Computed values

| compound | space group | system | method | remark | result |
|---|---|---|---|---|---|
| PbTe2 | Pa-3, no. 205 | (0 0 1) face, 7.6 Å thick layer | r²SCAN+rVV10 | - | electron affinity 3.45 eV |
| CrRh3 | P-6m2, no. 187 | (11-20) face, 5.3 Å thick layer | DFT (PBEsol) | - | vacuum work function 4.69 eV |
| Co7P4 | P-6m2, no. 187 | neutral cobalt on the phosphorus site (Co_P) (9-fold site), 33 atoms per supercell | r2SCAN meta-GGA | - | density of states within about 0.4 eV of the Fermi energy 0.495 states/eV per atom; spin polarization P close to the Fermi level -29.77 %; total spin moment per cell 14.97 Bohr magnetons; highest spin moment of any atom 2.298 Bohr magnetons |
| Zr3PtN | Cmcm, no. 63 | neutral zirconium vacancy (V_Zr) (14-fold site), 30 atoms per supercell | HSE06 hybrid DFT | - | density of states within about 0.4 eV of the Fermi energy 0.482 states/eV per atom |
| RbCl2 | I4/mmm, no. 139 | - | HSE06 hybrid DFT | - | calculated band gap Eg 4.25 eV |
| C40 chromium disilicide | - | ruthenium-for-silicon substitution (Ru_Si), 1 of 18 replaced | DFT (PBEsol) | - | ΔE_sub 2.23 eV |
| CaIr2O6 | P-31m, no. 162 | (10-11) face, 13.2 Å thick layer | DFT (PBEsol) | doubtful | vacuum work function 5.22 eV |
| rhombohedral zinc germanate | - | neutral oxygen vacancy (V_O) (site 2 of 4), 42 atoms per supercell | r2SCAN meta-GGA | - | mean outward relaxation of the nearest neighbours around the defect -0.191 Å; largest displacement of a host atom 0.377 Å |